First-principles data

Crystal	Symmetry	System	Theory	Remark	Result
rhombohedral perovskite lanthanum aluminate	-	point defect Sc_Al, chemical potentials referenced to the elemental phases	r²SCAN with HSE06 band edges	not checked against measurements	formation energy with Fermi level in mid gap -0.37 eV; most stable charge with Fermi level in mid gap 0.00 e
anatase (titanium dioxide)	-	point defect Co_Ti, charge -1, spin 2, about Cs symmetry, nucleus: Ti with 6 O at 1.92 to 1.99 Å, 3.7 Å from the atom with the most spin	PBEsol on HSE06 geometries	-	net spin on the atom (in its Voronoi cell) 0.033 electrons
the aqueous oxidation of the Si-Ge bond of Si(GeH3)(OH)F-GeH3 (a cluster model of SiGe) by peracetic acid	-	3 further explicit waters, etchant at 1 mol/L, multistep oxidation	LC-ωPBE-D3(BJ)/SMD//B3LYP-D4	this method missed its lab check	Gibbs energy of the reactant complex relative to the separated reactants (25 °C) 18.6 kJ/mol; Gibbs energy of the first transition state relative to the separated reactants (Si-O forms and H transfer, 25 °C) 48.0 kJ/mol; Gibbs energy of the intermediate relative to the separated reactants (adduct, 25 °C) 46.7 kJ/mol; Gibbs energy of the second transition state relative to the separated reactants (Ge-O forms, Si-Ge breaks and O-O breaks, 25 °C) 83.6 kJ/mol; Gibbs energy of the product complex relative to the separated reactants (25 °C) -456.9 kJ/mol
rutile GeO2	P42/mnm	N on O's site next to interstitial H, charge +1, Cs symmetry, local vibrational mode: the 3rd highest of 3, a bend or wag of H across its bond to O	r²SCAN	-	share of the mode's kinetic energy (on the defect's H) 0.86; share of the mode's kinetic energy (on an O 0.99 Å from the defect's H) 0.08; angle of the motion from the c axis (for the defect's H) 0 degrees